niobium disilicide in P6₂22, free-standing wire, 1.18 nm across and running along [21̄1̄0],, longitudinal transport at 300 K, one 36-atom Nb₁₂Si₂₄ unit per period
functional: PBEsol on rescaled r2SCAN geometries
remark: not checked against measurements; partly reconstructed from the ideal cut; functionals differ widely on its moments; its moments gain little, and may vanish with more k-points
ballistic conductance at -0.2 eV relative to the Fermi level: 2.49 G₀
ballistic conductance at -0.1 eV relative to the Fermi level: 1.89 G₀
ballistic conductance at +0.1 eV relative to the Fermi level: 2.32 G₀
ballistic conductance at +0.2 eV relative to the Fermi level: 2.23 G₀

Cu₂Al₃ in P3̄m1, free-standing wire, 0.47 nm across and running along [21̄1̄0],, longitudinal transport at 300 K, one 5-atom Al₃Cu₂ unit per period
functional: PBEsol on rescaled r2SCAN geometries
remark: not checked against measurements; run without spin, though it may be magnetic
ballistic conductance at -0.2 eV relative to the Fermi level: 3.80 G₀
ballistic conductance at -0.1 eV relative to the Fermi level: 3.23 G₀
ballistic conductance at +0.1 eV relative to the Fermi level: 3.92 G₀
ballistic conductance at +0.2 eV relative to the Fermi level: 3.88 G₀

PdSi in Pnma, free-standing 0.87 nm diameter [010] nanowire, 14 atoms per repeat, as Pd7Si7, 300 K, current along the wire
functional: r2SCAN meta-GGA
remark: not checked against measurements
ballistic conductance Gb: 3.78 G₀
ballistic conductance per unit cross-sectional area: 0.488 ×10¹⁵ S/m²
ballistic G/A as a fraction of the bulk value: 0.993
conductivity relative to bulk at the same constant relaxation time: 0.538

HfSi2 in Cmcm, free-standing 0.92 nm diameter [100] nanowire, 15 atoms per repeat, as Hf5Si10, 300 K, current along the wire
functional: RPBE on rescaled r2SCAN geometries
remark: not checked against measurements; partly reconstructed from the ideal cut; its moments gain little, and may vanish with more k-points
ballistic conductance Gb: 2.81 G₀
ballistic conductance per unit cross-sectional area: 0.321 ×10¹⁵ S/m²
ballistic G/A as a fraction of the bulk value: 0.847
conductivity relative to bulk at the same constant relaxation time: 0.440
G↑/(G↑ + G↓) in the ballistic limit (↑ = majority spin): 51 %

ScAl in Pm3̄m, free-standing wire, 0.6 nm across and running along [100],, longitudinal transport at 300 K, one 5-atom Al₃Sc₂ unit per period
functional: PBEsol on rescaled r2SCAN geometries
remark: not checked against measurements; functionals differ widely on its moments
ballistic conductance Gb: 2.86 G₀
ballistic conductance per unit cross-sectional area: 0.792 ×10¹⁵ S/m²
ballistic G/A as a fraction of the bulk value: 2.13
conductivity relative to bulk at the same constant relaxation time: 1.42
G↑/(G↑ + G↓) in the ballistic limit (↑ = majority spin): 42 %

columbium in Im3̄m, free-standing wire, 0.45 nm across and running along [110],, temperature 300 K, axial current flow, 4 atoms in the 1D unit cell
functional: RPBE on rescaled r2SCAN geometries
remark: not checked against measurements; run without spin, though it may be magnetic
ballistic conductance at +0.1 eV relative to the Fermi level: 4.23 G₀

Re in P63/mmc, free-standing 0.77 nm diameter [10-10] nanowire, 15 atoms per repeat, 300 K, current along the wire
functional: PBEsol + non-self-consistent spin-orbit coupling on rescaled r2SCAN geometries
remark: not checked against measurements
ballistic conductance at -0.2 eV relative to the Fermi level: 3.14 G₀
ballistic conductance at -0.1 eV relative to the Fermi level: 2.91 G₀
ballistic conductance at +0.1 eV relative to the Fermi level: 3.90 G₀
ballistic conductance at +0.2 eV relative to the Fermi level: 4.67 G₀

tantalum disilicide in P6₂22, free-standing wire, 1 nm across and running along [0001],, longitudinal transport at 300 K, one 36-atom Ta₁₂Si₂₄ unit per period
functional: RPBE on rescaled r2SCAN geometries
remark: not checked against measurements; partly reconstructed from the ideal cut
ballistic conductance at -0.2 eV relative to the Fermi level: 2.35 G₀
ballistic conductance at -0.1 eV relative to the Fermi level: 2.24 G₀
ballistic conductance at +0.1 eV relative to the Fermi level: 2.09 G₀
ballistic conductance at +0.2 eV relative to the Fermi level: 2.92 G₀

titanium disilicide in Cmcm, free-standing wire, 0.45 nm across and running along [100],, longitudinal transport at 300 K, one 4-atom TiSi₃ unit per period
functional: RPBE on rescaled r2SCAN geometries
remark: not checked against measurements; partly reconstructed from the ideal cut; very sensitive to the Fermi level
ballistic conductance at -0.2 eV relative to the Fermi level: 1.40 G₀
ballistic conductance at -0.1 eV relative to the Fermi level: 0.870 G₀
ballistic conductance at +0.1 eV relative to the Fermi level: 2.50 G₀
ballistic conductance at +0.2 eV relative to the Fermi level: 2.67 G₀

OsAl in Pm-3m, free-standing 1.21 nm diameter [110] nanowire, 36 atoms per repeat, as Al18Os18, 300 K, current along the wire
functional: PBEsol on rescaled r2SCAN geometries
remark: not checked against measurements; functionals differ widely on its moments
ballistic conductance Gb: 5.73 G₀
ballistic conductance per unit cross-sectional area: 0.389 ×10¹⁵ S/m²
ballistic G/A as a fraction of the bulk value: 0.284
conductivity relative to bulk at the same constant relaxation time: 0.0662
G↑/(G↑ + G↓) in the ballistic limit (↑ = majority spin): 52 %

Pd₂Al₃ in P3̄m1, free-standing wire, 0.97 nm across and running along [0001],, longitudinal transport at 300 K, one 24-atom Al₁₄Pd₁₀ unit per period
functional: PBEsol on rescaled r2SCAN geometries
remark: not checked against measurements
ballistic conductance at -0.2 eV relative to the Fermi level: 6.40 G₀
ballistic conductance at -0.1 eV relative to the Fermi level: 6.11 G₀
ballistic conductance at +0.1 eV relative to the Fermi level: 5.91 G₀
ballistic conductance at +0.2 eV relative to the Fermi level: 6.01 G₀

rhodium monosilicide in Pnma, free-standing wire, 0.79 nm across and running along [100],, longitudinal transport at 300 K, one 20-atom Rh₁₀Si₁₀ unit per period
functional: PBEsol + non-self-consistent spin-orbit coupling on rescaled r2SCAN geometries
remark: not checked against measurements; partly reconstructed from the ideal cut; gapped, so only thermal carriers conduct and the value is very unsure
ballistic conductance Gb: 0.225 G₀
ballistic conductance per unit cross-sectional area: 0.0356 ×10¹⁵ S/m²
ballistic G/A as a fraction of the bulk value: 0.302
conductivity relative to bulk at the same constant relaxation time: 0.179